We ran DFT (LDA) on the iron palladium platinum boride Fe4PdPtB4 in P4/m (remark: doubtful: it includes the strain energy of another functional's geometry) and found that its energy of mixing from Fe2PdB2 and Fe2PtB2 in the P4/mbm structure is 1.595 meV/atom.